{"compound": "NaAlC4", "space_group": "P42/nnm", "method": "DD-r²SCANH", "DD-r2SCANH minimum direct gap minus fundamental gap [eV]": 0.49}
{"compound": "Ca6NiZnSn", "space_group": "Immm, No. 71", "method": "r2SCAN", "theoretical density [g cm⁻³]": 3.03, "E_compound − E_competing phases [meV/atom]": 45, "atomisation energy per atom [eV atom⁻¹]": 2.72, "N(E_F) [per eV per atom]": 0.54}
{"compound": "Na5Sm2NbO8", "space_group": "C2/m, No. 12", "method": "HSE06", "remark": "4f moments left out", "magnetic moment per atom [Bohr magnetons per atom]": 0.00}
{"compound": "Li8O(BO3)2", "space_group": "C2/c, No. 15", "method": "r2SCAN", "magnetic moment per atom [Bohr magnetons per atom]": 0.00}
{"compound": "CaHfO3", "space_group": "Imma", "method": "G0W0 from r²SCAN (with r²SCAN's spin-orbit coupling added)", "theoretical lowest direct G₀W₀ quasiparticle gap including SOC [eV]": 6.37, "theoretical minimum direct gap minus fundamental gap from G0W0 with spin-orbit coupling [eV]": 0.00}
{"compound": "Nb5Re4Ir9Pd2", "space_group": "P4/mmm", "method": "r2SCAN", "formation energy [eV atom⁻¹]": -0.44}
{"compound": "Rb3AuC4", "space_group": "R-3m, No. 166", "method": "r2SCAN", "theoretical E_gap [eV]": 3.01}
{"compound": "CaThO3", "space_group": "Pnma", "method": "r2SCAN", "theoretical density [g cm⁻³]": 6.74, "E_compound − E_competing phases [meV/atom]": 171, "atomisation energy per atom [eV atom⁻¹]": 6.94, "experiment": "CaThO3 (perovskite type): density 6.368 g/cm³ (X-ray cell volume)"}
{"compound": "CsYO2", "space_group": "P63/mmc", "method": "r²SCAN+rVV10", "theoretical density [g cm⁻³]": 5.79, "E_compound − E_competing phases [meV/atom]": -61, "atomisation energy per atom [eV atom⁻¹]": 5.68}
{"compound": "PbAuF8", "space_group": "P-1, No. 2", "method": "r2SCAN", "formation energy [eV atom⁻¹]": -1.51}
{"compound": "wurtzite ZnS", "space_group": "P63mc", "method": "G0W0 with the Wannier-Mott model (from r²SCAN)", "remark": "with the Wannier-Mott model standing in for that equation", "theoretical optical gap E_opt from G_0W_0 plus the Bethe-Salpeter equation [eV]": 3.68, "experiment": "band gap 3.91 eV (2H, 2 K, gap at Gamma)"}
{"compound": "LiThNSe", "space_group": "R-3m", "method": "r²SCANh", "theoretical E_gap [eV]": 2.53}